{"compound": "As for Ge in the film (site 6, with 5 Ti and 2 Si as neighbours) at a contact of amorphous Ti0.50(Si,Ge)0.50 on Si0.5Ge0.5, sample 6", "method": "a tunnelling model on HSE06 + spin-orbit coupling", "log₁₀[ρ_c/(Ω cm²)]": -8.72}
{"compound": "S_Si in the film at the a-Ti0.50Si0.50/Si interface (wide sample 9, site 8, coordination: 5 Ti, 3 Si)", "method": "a tunnelling model on HSE06 + spin-orbit coupling", "log₁₀[ρ_c/(Ω cm²)]": -8.98}